| Formula | System | Method | Remark | Result |
|---|---|---|---|---|
| Ge–N bond cleavage in GeF3-NHGe(OH)3 (a cluster model of the oxidized germanium nitride surface) by F⁻ in aqueous solution | 1 M etchant, 3 more waters treated explicitly, associative channel, distinct from the lowest-lying path found | PBE0-D3(BJ)/SMD//B3LYP-D4 | this method missed its lab check | Gibbs energy barrier at 25 °C (largest rise from the reactants or any minimum reached first) 47.1 kJ/mol |
| aqueous-phase attack of the HF2⁻ ion that cleaves the Si–N bond of SiF3-NHSiH3 (a cluster representing silicon nitride) | 1 M etchant, 2 more waters treated explicitly, associative channel, distinct from the lowest-lying path found | DLPNO-CCSD(T)/CBS//B3LYP-D4 plus ωB97M-V/SMD solvation | this method missed its lab check; ωB97M-V's Si-N barriers are far below those from measured etch rates | Gibbs energy barrier at 25 °C (largest rise from the reactants or any minimum reached first) 30.7 kJ/mol |
| the aqueous cleavage of the Si-N bond of Si(OH)3-NH2 (a cluster model of silicon nitride) by HF | no further explicit waters, etchant at 1 mol/L, associative path | LC-ωPBE-D3(BJ)/SMD//B3LYP-D4 | this method missed its lab check; ωB97M-V's Si-N barriers are far below those from measured etch rates | Gibbs energy barrier at 25 °C (largest rise from the reactants or any minimum reached first) 26.2 kJ/mol; log10 of the Eyring rate per bond in s⁻¹ (25 °C, 1 mol/L of etchant) 8.2 |
| the aqueous cleavage of the Si-C bond of SiF3-CH2Si(OH)3 (a cluster model of SiC or SiCO) by OH⁻ | 3 further explicit waters, etchant at 1 mol/L, an alternative to the lowest path found, associative path | PBE0-D3(BJ)/SMD//B3LYP-D4 | this method missed its lab check | Gibbs energy barrier at 25 °C (largest rise from the reactants or any minimum reached first) 138.6 kJ/mol |
| aqueous cleavage of the Si-H bond of Si-H at a corner of a ten-atom cage cut from silicon and capped with H, as on a (111) face (a cluster model of silicon) by HF with H3O⁺ | 3 more waters included explicitly, 1 mol dm⁻³ etchant with its components already associated, proceeds directly with no adduct | r2SCAN-D4/SMD//B3LYP-D4 | this method missed its lab check | Gibbs energy barrier at 25 °C (largest rise from the reactants or any minimum reached first) 129.7 kJ/mol; log10 of the Eyring rate per bond in s⁻¹ (25 °C, 1 mol/L of preassociated etchant) -9.9 |
| Si-N bond cleavage in SiF3-N(SiH3)2 (silicon nitride cluster model) by H2O2 in water, O-O bond of H2O2 retained | 3 extra explicit H2O, [etchant] = 1 M, second alternative to the lowest path found, associative | LC-ωPBE-D3(BJ)/SMD//B3LYP-D4 | this method missed its lab check; ωB97M-V's Si-N barriers are far below those from measured etch rates | Gibbs energy barrier at 25 °C (largest rise from the reactants or any minimum reached first) 51.9 kJ/mol |
| Si-H bond cleavage in SiH(GeH3)(OH)-H (SiGe cluster model) by aqueous OH⁻ | associative pathway, 3 additional explicit waters, etchant concentration 1 mol/L | LC-ωPBE-D3(BJ)/SMD//B3LYP-D4 | this method missed its lab check | Gibbs energy barrier at 25 °C (largest rise from the reactants or any minimum reached first) 59.1 kJ/mol; log10 of the Eyring rate per bond in s⁻¹ (25 °C, 1 mol/L of etchant) 2.4 |
| bond-breaking attack by aqueous H2O2, whose O–O bond stays intact, on the Hf–O bond of the Hf-silicate model cluster HfF3–OSi(OH)3 | with 3 extra explicit water molecules and 1 M etchant, route where the new group first attaches to the metal | ωB97M-V/C-PCM//B3LYP-D4 | this method missed its lab check; B3LYP-D4 and ωB97M-V disagree, so the saddle may be misplaced; the metal has fewer neighbors than in many solids, so may react far more easily than its film; the metal may hold too few waters; ωB97M-V's barriers on metals are below measured ones; forms with a further bridge, which can be much lower, were left out | Gibbs energy barrier at 25 °C (largest rise from the reactants or any minimum reached first) 51.1 kJ/mol; log10 of the Eyring rate per bond in s⁻¹ (25 °C, 1 mol/L of etchant) 3.8 |
| the aqueous cleavage of the B-O bond of B(OH)F-OSi(OH)3 (a cluster model of borosilicate glass) by H2F3⁻ | 3 further explicit waters, etchant at 1 mol/L, associative path | r2SCAN-D4/SMD//B3LYP-D4 | this method missed its lab check; rough, as its top isn't a saddle | Gibbs energy barrier at 25 °C (largest rise from the reactants or any minimum reached first, even off the path) 40.5 kJ/mol; log10 of the Eyring rate per bond in s⁻¹ (25 °C, 1 mol/L of etchant) 5.7 |
| wet-etch step cleaving the Ge-H bond of GeH(SiH3)2-H (SiGe cluster model) with F⁻ and NH4⁺ in water | 3 more waters included explicitly, 1 mol dm⁻³ etchant with its components already associated, proceeds directly with no adduct | LC-ωPBE-D3(BJ)/SMD//B3LYP-D4 | this method missed its lab check; ωB97M-V's barriers for Ge and SiGe are far above those from measured etch rates | Gibbs energy barrier at 25 °C (largest rise from the reactants or any minimum reached first) 154.7 kJ/mol; log10 of the Eyring rate per bond in s⁻¹ (25 °C, 1 mol/L of preassociated etchant) -14.3 |
| the aqueous cleavage of the Si-Si bond of Si(SiH3)F2-SiH3 (a cluster model of silicon) by water | 4 further explicit waters, in pure water, an alternative to the lowest path found, associative path | ωB97M-V/C-PCM//B3LYP-D4 | this method missed its lab check | Gibbs energy barrier at 25 °C (largest rise from the reactants or any minimum reached first) 97.1 kJ/mol |
| the aqueous cleavage of the Ge-Ge bond of Ge(GeH3)2F-GeH3 (a cluster model of germanium) by OH⁻ | 3 further explicit waters, etchant at 1 mol/L, associative path | PBE0-D3(BJ)/SMD//B3LYP-D4 | this method missed its lab check; ωB97M-V's barriers for Ge and SiGe are far above those from measured etch rates | Gibbs energy barrier at 25 °C (largest rise from the reactants or any minimum reached first) 83.5 kJ/mol; log10 of the Eyring rate per bond in s⁻¹ (25 °C, 1 mol/L of etchant) -1.8 |
| aqueous oxidation of the Si-Ge bond in SiH2(GeH3)-GeH3, a cluster model of SiGe, by peracetic acid with HF | 3 explicit H2O added, c(etchant) = 1 mol/L, etchant parts already associated, alternative path other than the lowest, multistep oxidation | ωB97M-V/SMD//B3LYP-D4 | this method missed its lab check; rough, as a constrained structure stands in for a saddle; ωB97M-V's barriers for Ge and SiGe are far above those from measured etch rates | Gibbs energy barrier at 25 °C (largest rise from the reactants or any minimum reached first) 119.2 kJ/mol |
| the aqueous cleavage of the Ge-O bond of Ge(GeH3)3-OH (a cluster model of germanium) by acid hydrolysis with H3O⁺ | 3 further explicit waters, etchant at 1 mol/L, associative path | r2SCAN-D4/SMD//B3LYP-D4 | this method missed its lab check; the vibrations don't confirm a saddle | Gibbs energy barrier at 25 °C (largest rise from the reactants or any minimum reached first) 30.9 kJ/mol; log10 of the Eyring rate per bond in s⁻¹ (25 °C, 1 mol/L of etchant) 7.4 |
| H2PO4⁻ attack on Zn(OH)(H2O)2–OZn(OH)(H2O)2 with Zn–O bond rupture in water (molecular model of indium, gallium, zinc or tin oxides such as IGZO or ITO) | with 3 extra explicit water molecules and 1 M etchant, route where the new group first attaches to the metal | r2SCAN-D4/SMD//B3LYP-D4 | this method missed its lab check; the metal has fewer neighbors than in many solids, so may react far more easily than its film; the metal may hold too few waters; ωB97M-V's barriers on metals are below measured ones; forms with a further bridge, which can be much lower, were left out | Gibbs energy barrier at 25 °C (largest rise from the reactants or any minimum reached first) 18.5 kJ/mol; log10 of the Eyring rate per bond in s⁻¹ (25 °C, 1 mol/L of etchant) 9.6 |
| hydrolysis of the Si–O bond in SiF3-OHf(OH)3 (hafnium silicate cluster model) by water in aqueous solution | associative mechanism in pure water, 3 extra explicit H2O, alternative to the lowest-energy path found | LC-ωPBE-D3(BJ)/SMD//B3LYP-D4 | this method missed its lab check; the metal has fewer neighbors than in many solids, so may react far more easily than its film; the metal may hold too few waters; forms with a further bridge, which can be much lower, were left out | Gibbs energy barrier at 25 °C (largest rise from the reactants or any minimum reached first) 52.5 kJ/mol |
| acid-mediated hydrolysis of the silicon–chlorine bond by aqueous H3O⁺ on a halogen-etched silicon surface modeled as a Si(SiH3)3–Cl cluster | no further explicit waters, etchant at 1 mol/L, direct path with no adduct | r2SCAN-D4/SMD//B3LYP-D4 | this method missed its lab check; with so few waters the barrier may be far off | Gibbs energy barrier at 25 °C (largest rise from the reactants or any minimum reached first) 184.7 kJ/mol; log10 of the Eyring rate per bond in s⁻¹ (25 °C, 1 mol/L of etchant) -19.6 |
| aqueous-phase attack of the OH⁻ ion that cleaves the Si–N bond of Si(OH)3-NHSiH3 (a cluster representing silicon nitride) | associative pathway, 6 additional explicit waters, etchant concentration 1 mol/L | ωB97M-V/SMD//B3LYP-D4 | this method missed its lab check; ωB97M-V's Si-N barriers are far below those from measured etch rates | Gibbs energy barrier at 25 °C (largest rise from the reactants or any minimum reached first) 63.6 kJ/mol; log10 of the Eyring rate per bond in s⁻¹ (25 °C, 1 mol/L of etchant) 1.7; log10 of the second-order Eyring rate constant per bond in L mol⁻¹ s⁻¹ (25 °C, dilute limit) 5.4 |
| rupture of the Ge–H bond in Ge(GeH3)3-H (a cluster representing germanium) on reaction with NH2O⁻ in aqueous medium | 1 M etchant, 3 more waters treated explicitly, associative channel, distinct from the lowest-lying path found | r2SCAN-D4/SMD//B3LYP-D4 | this method missed its lab check; the vibrations don't confirm a saddle; ωB97M-V's barriers for Ge and SiGe are far above those from measured etch rates | Gibbs energy barrier at 25 °C (largest rise from the reactants or any minimum reached first) 112.3 kJ/mol |
| aqueous Si–N hydrolysis (cluster: Si(CH3)3-NHSiH3, model for: SiCN, reagent: H2O, assisting species: NH3) | associative pathway, 3 additional explicit waters, etchant concentration 1 mol/L | LC-ωPBE-D3(BJ)/SMD//B3LYP-D4 | this method missed its lab check; ωB97M-V's Si-N barriers are far below those from measured etch rates | Gibbs energy barrier at 25 °C (largest rise from the reactants or any minimum reached first) 115.8 kJ/mol; log10 of the Eyring rate per bond in s⁻¹ (25 °C, 1 mol/L of etchant) -7.5 |
| the aqueous cleavage of the Si-O bond of Si(OH)3-OH by F⁻ | 4 further explicit waters, etchant at 1 mol/L, an alternative to the lowest path found, associative path | ωB97M-V/C-PCM//B3LYP-D4 | this method missed its lab check | Gibbs energy barrier at 25 °C (largest rise from the reactants or any minimum reached first) 70.3 kJ/mol |
| cleavage of the Si-N bond in Si(NH2)2(OH)-NHSiH3 (Si3N4 cluster model) by aqueous HF in the presence of acetic acid | 3 extra explicit H2O, [preassociated etchant] = 1 M, associative mechanism | PBE0-D3(BJ)/SMD//B3LYP-D4 | this method missed its lab check; probably overstates the barrier, as another protonated group would leave first; ωB97M-V's Si-N barriers are far below those from measured etch rates | Gibbs energy barrier at 25 °C (largest rise from the reactants or any minimum reached first) 26.0 kJ/mol; log10 of the Eyring rate per bond in s⁻¹ (25 °C, 1 mol/L of preassociated etchant) 8.2 |
| Ge(SiH3)2(OH)-H + H2O2 reaction (aqueous Ge-H oxidation, cluster model of SiGe) | microsolvated by 3 additional H2O, c(etchant) = 1 mol/L, oxidation in multiple steps | ωB97M-V/SMD//B3LYP-D4 | this method missed its lab check; probably too high, as this functional overestimates saddles with a long O-O bond; ωB97M-V's barriers for Ge and SiGe are far above those from measured etch rates | Gibbs energy barrier at 25 °C (largest rise from the reactants or any minimum reached first) 151.7 kJ/mol; log10 of the Eyring rate per bond in s⁻¹ (25 °C, 1 mol/L of etchant) -13.8; log10 of the second-order Eyring rate constant per bond in L mol⁻¹ s⁻¹ (25 °C, dilute limit) -13.8 |
| aqueous cleavage of the Ge-Si bond of Ge(OH)-Si at a corner of a ten-atom cage cut from silicon and capped with H, as on a (111) face, with Si elsewhere (a cluster model of SiGe) by HF | 3 further explicit waters, etchant at 1 mol/L, a second alternative to the lowest path found, direct path with no adduct | LC-ωPBE-D3(BJ)/SMD//B3LYP-D4 | this method missed its lab check; rough, as a constrained structure stands in for a saddle; ωB97M-V's barriers for Ge and SiGe are far above those from measured etch rates | Gibbs energy barrier at 25 °C (largest rise from the reactants or any minimum reached first) 175.2 kJ/mol |
| Si-N bond breaking by H3PO4(aq) in SiCN modeled as a Si(OH)3-N(CH3)SiH3 cluster | associative pathway, 3 additional explicit waters, etchant concentration 1 mol/L | PBE0-D3(BJ)/SMD//B3LYP-D4 | this method missed its lab check; ωB97M-V's Si-N barriers are far below those from measured etch rates | Gibbs energy barrier at 25 °C (largest rise from the reactants or any minimum reached first) 31.3 kJ/mol; log10 of the Eyring rate per bond in s⁻¹ (25 °C, 1 mol/L of etchant) 7.3 |
| the aqueous cleavage of the Si-N bond of Si(OPO(OH)2)(OH)2-NHSiH3 (a cluster model of nitride in phosphoric acid) by HF2⁻ with NH4⁺ | 3 further explicit waters, etchant at 1 mol/L, its parts already together, associative path | ωB97M-V/SMD//B3LYP-D4 | this method missed its lab check; ωB97M-V's Si-N barriers are far below those from measured etch rates | Gibbs energy barrier at 25 °C (largest rise from the reactants or any minimum reached first) 19.6 kJ/mol; log10 of the Eyring rate per bond in s⁻¹ (25 °C, 1 mol/L of preassociated etchant) 9.4 |
| the aqueous cleavage of the Si-N bond of Si(CH3)(OH)2-NHSiH3 (a cluster model of SiCN) by water (helped by NH3) | 3 further explicit waters, etchant at 1 mol/L, an alternative to the lowest path found, associative path | LC-ωPBE-D3(BJ)/SMD//B3LYP-D4 | this method missed its lab check; ωB97M-V's Si-N barriers are far below those from measured etch rates | Gibbs energy barrier at 25 °C (largest rise from the reactants or any minimum reached first) 86.0 kJ/mol |
| the aqueous cleavage of the Ge-H bond of GeH2(SiH3)-H (a cluster model of SiGe) by water (helped by NH3) | 3 further explicit waters, etchant at 1 mol/L, direct path with no adduct | r2SCAN-D4/SMD//B3LYP-D4 | this method missed its lab check; ωB97M-V's barriers for Ge and SiGe are far above those from measured etch rates | Gibbs energy barrier at 25 °C (largest rise from the reactants or any minimum reached first) 128.4 kJ/mol; log10 of the Eyring rate per bond in s⁻¹ (25 °C, 1 mol/L of etchant) -9.7 |
| the aqueous oxidation of the Si-Si bond of Si(OH)3-SiH2CH3 (a cluster model of carbon-doped silicon) by peracetic acid | 3 further explicit waters, etchant at 1 mol/L, multistep oxidation | LC-ωPBE-D3(BJ)/SMD//B3LYP-D4 | this method missed its lab check | Gibbs energy barrier at 25 °C (largest rise from the reactants or any minimum reached first) 90.9 kJ/mol; log10 of the Eyring rate per bond in s⁻¹ (25 °C, 1 mol/L of etchant) -3.1 |
| cleavage of the W–O bond by aqueous HF2⁻ in the WO2(OH)-OWO2OH cluster model of WO3 | 1 further explicit water, etchant at 1 mol/L, an alternative to the lowest path found, direct path with no adduct | ωB97M-V/C-PCM//B3LYP-D4 | this method missed its lab check; the metal has fewer neighbors than in many solids, so may react far more easily than its film; the metal may hold too few waters; with so few waters the barrier may be far off; ωB97M-V's barriers on metals are below measured ones; forms with a further bridge, which can be much lower, were left out | Gibbs energy barrier at 25 °C (largest rise from the reactants or any minimum reached first) 5.2 kJ/mol |
| breaking of the Si-O bond of Si(OH)2-O in ring Si(OH)2O(SiH2O) (strained SiO2 cluster) by water, with NH3 assisting, in aqueous solution | 1 M etchant, 3 more waters treated explicitly, associative channel, distinct from the lowest-lying path found | LC-ωPBE-D3(BJ)/SMD//B3LYP-D4 | this method missed its lab check | Gibbs energy barrier at 25 °C (largest rise from the reactants or any minimum reached first) 22.7 kJ/mol |
| F⁻-mediated splitting of Si(OH)F2-OSiH3 (SiO2 model cluster) at its Si–O bond under aqueous conditions | associative pathway, 4 additional explicit waters, etchant concentration 1 mol/L | ωB97M-V/SMD//B3LYP-D4 | this method missed its lab check | Gibbs energy barrier at 25 °C (largest rise from the reactants or any minimum reached first) 63.3 kJ/mol; log10 of the Eyring rate per bond in s⁻¹ (25 °C, 1 mol/L of etchant) 1.7; log10 of the second-order Eyring rate constant per bond in L mol⁻¹ s⁻¹ (25 °C, dilute limit) 5.2 |